Simulation summary

[a collision-limit estimate on r2SCAN-D4//PBE0-D3(BJ)] gas-phase reaction ZrCp2(NH2)2 → ZrCp2(NH2) + NH2 (remark: not checked against measurements): log10 k∞ (s⁻¹), upper bound, 200 °C = -17.1, log10 k∞ (s⁻¹), upper bound, 300 °C = -11.0, log10 k∞ (s⁻¹), upper bound, 400 °C = -6.8
[a collision-limit estimate on r2SCAN-D4//PBE0-D3(BJ)] gas-phase reaction GaH3(NMe3) → GaH3 + NMe3 (remark: not checked against measurements): log10 k∞ (s⁻¹), upper bound, 200 °C = 5.5, log10 k∞ (s⁻¹), upper bound, 300 °C = 7.6, log10 k∞ (s⁻¹), upper bound, 400 °C = 9.0
[a collision-limit estimate on r2SCAN-D4//PBE0-D3(BJ)] gas-phase reaction FeCl → Fe + Cl (remark: not checked against measurements; a ground state's spin is unsure): log10 k∞ (s⁻¹), upper bound, 200 °C = -25.9, log10 k∞ (s⁻¹), upper bound, 300 °C = -18.7, log10 k∞ (s⁻¹), upper bound, 400 °C = -13.7
[a collision-limit estimate on CCSD(T)//PBE0-D3(BJ)] gas-phase reaction InMe2(OiPr) → InMe(OiPr) + Me (remark: not checked against measurements): log10 k∞ (s⁻¹), upper bound, 200 °C = -11.0, log10 k∞ (s⁻¹), upper bound, 300 °C = -6.0, log10 k∞ (s⁻¹), upper bound, 400 °C = -2.4
[a collision-limit estimate on ωB97M-V//PBE0-D3(BJ)] the gas-phase reaction GaCl2(O2CH) → GaCl2 + O2CH (remark: not checked against measurements): log10 k∞ (s⁻¹), upper bound, 200 °C = -29.2, log10 k∞ (s⁻¹), upper bound, 300 °C = -20.7, log10 k∞ (s⁻¹), upper bound, 400 °C = -14.7
[a collision-limit estimate on ωB97M-V//PBE0-D3(BJ)] gas-phase reaction SbH → Sb + H (remark: not checked against measurements): log10 k∞ (s⁻¹), upper bound, 200 °C = -12.3, log10 k∞ (s⁻¹), upper bound, 300 °C = -7.5, log10 k∞ (s⁻¹), upper bound, 400 °C = -4.2
[a collision-limit estimate on CCSD(T)//PBE0-D3(BJ)] gas-phase reaction WBr3 → WBr2 + Br (remark: not checked against measurements; a ground state's spin is unsure): log10 k∞ (s⁻¹), upper bound, 200 °C = -22.8, log10 k∞ (s⁻¹), upper bound, 300 °C = -15.9, log10 k∞ (s⁻¹), upper bound, 400 °C = -11.0
[a collision-limit estimate on PBE0-D3(BJ)] the gas-phase reaction V(iBu)4 → V(iBu)3 + iBu (remark: not checked against measurements): log10 k∞ (s⁻¹), upper bound, 200 °C = 0.6, log10 k∞ (s⁻¹), upper bound, 300 °C = 4.0, log10 k∞ (s⁻¹), upper bound, 400 °C = 6.5
[a collision-limit estimate on ωB97M(2)//PBE0-D3(BJ)] gas-phase reaction TaEt2 → TaEt + Et (remark: not checked against measurements): log10 k∞ (s⁻¹), upper bound, 200 °C = -15.3, log10 k∞ (s⁻¹), upper bound, 300 °C = -9.1, log10 k∞ (s⁻¹), upper bound, 400 °C = -4.8
[a collision-limit estimate on CCSD(T)//PBE0-D3(BJ)] gas-phase reaction ReCp(CO)2(PEt3) → ReCp(CO)(PEt3) + CO (remark: not checked against measurements): log10 k∞ (s⁻¹), upper bound, 200 °C = -12.9, log10 k∞ (s⁻¹), upper bound, 300 °C = -7.4, log10 k∞ (s⁻¹), upper bound, 400 °C = -3.6
[a collision-limit estimate on CCSD(T)//PBE0-D3(BJ)] gas-phase reaction [LuBr3]2 → 2 LuBr3 (remark: not checked against measurements): log10 k∞ (s⁻¹), upper bound, 200 °C = -5.4, log10 k∞ (s⁻¹), upper bound, 300 °C = -1.1, log10 k∞ (s⁻¹), upper bound, 400 °C = 1.9
[a collision-limit estimate on PBE0-D3(BJ)] gas-phase reaction SnCl(NMe2)3 → Sn(NMe2)3 + Cl (remark: not checked against measurements): log10 k∞ (s⁻¹), upper bound, 200 °C = -22.8, log10 k∞ (s⁻¹), upper bound, 300 °C = -15.8, log10 k∞ (s⁻¹), upper bound, 400 °C = -10.9